tetragonal CuNiZn [#107] was studied in DFT (r2SCAN), where its crystallographic density D_x equals 8.95 g cm⁻³, its E_coh equals 3.44 eV/atom and its electronic DOS g(E_F) equals 0.348 per eV per atom. orthorhombic Ga₂O₄Sr [#63] was studied in DFT (r2SCAN), where its crystallographic density D_x equals 6.20 g cm⁻³ and its E_coh equals 4.99 eV/atom. Within r2SCAN+rVV10, rhombohedral AsCdSb₈ [#166] is found to have a crystallographic density D_x of 7.01 g cm⁻³, an E_hull (compound itself excluded from the hull) of 86 meV per atom, an E_coh of 2.62 eV/atom and an electronic DOS g(E_F) of 0.51 per eV per atom. rhombohedral Be₂O₄Si [#148] was studied in DFT (r2SCAN), where its crystallographic density D_x equals 2.97 g cm⁻³, its E_hull (compound itself excluded from the hull) equals -15 meV per atom and its E_coh equals 6.39 eV/atom. When Be2O4Si (R-3) is measured, the density is 2.99 g/cm³. triclinic CoILi₂O₆ [#2] was studied in r2SCAN+U, where its crystallographic density D_x equals 4.98 g cm⁻³ and its E_hull (compound itself excluded from the hull) equals 62 meV per atom. Within DFT (r2SCAN), tetragonal O₇Pr₂Sc₂Sr [#139] is found to have a crystallographic density D_x of 5.63 g cm⁻³ and an E_hull (compound itself excluded from the hull) of 49 meV per atom. Within r2SCAN+rVV10, monoclinic Br₄CaPbSb₂ [#11] is found to have a crystallographic density D_x of 4.91 g cm⁻³, an E_hull (compound itself excluded from the hull) of 47 meV per atom and an E_coh of 3.31 eV/atom. Within r2SCAN+rVV10, Nd4N3S [Pm-3m] is found to have a crystallographic density D_x of 7.20 g cm⁻³, an E_hull (compound itself excluded from the hull) of 194 meV per atom and an electronic DOS g(E_F) of 0.16 per eV per atom. orthorhombic Ge₃Y [#63] was studied in DFT (r2SCAN), where its crystallographic density D_x equals 6.15 g cm⁻³, its E_hull (compound itself excluded from the hull) equals 46 meV per atom and its electronic DOS g(E_F) equals 0.28 per eV per atom. rhombohedral Na₃S₃Sn [#148] was studied in r2SCAN+rVV10, where its crystallographic density D_x equals 2.83 g cm⁻³, its E_hull (compound itself excluded from the hull) equals 47 meV per atom and its E_coh equals 3.36 eV/atom. Within DFT (r2SCAN), trigonal ScSe₂Y [#164] is found to have a crystallographic density D_x of 5.38 g cm⁻³, an E_hull (compound itself excluded from the hull) of 52 meV per atom, an E_coh of 5.17 eV/atom and an electronic DOS g(E_F) of 0.58 per eV per atom. Within DFT (r2SCAN), hexagonal B₂Sr [#191] is found to have a crystallographic density D_x of 4.33 g cm⁻³, an E_hull (compound itself excluded from the hull) of 521 meV per atom, an E_coh of 4.60 eV/atom and an electronic DOS g(E_F) of 0.49 per eV per atom.